DFT results

TiSi (titanium monosilicide) (space group Pnma), Co_{Si} center by RPBE + defect scattering theory (remark: not checked against measurements; only the initial slope, as a whole at.% may add far less; it's magnetic in only some functionals) -> residual resistivity in the dilute limit (averaged over directions) 146 μΩ cm per at.%